First-principles data

Sr2BiInO6 [Pn-3] | r2SCAN shifted to the HSE06 gap | direct optical absorption coefficient α at λ = 589 nm: 0.00 per μm | limiting efficiency of a 0.5-micrometre-thick solar cell based on the direct absorption spectrum: 7.6 %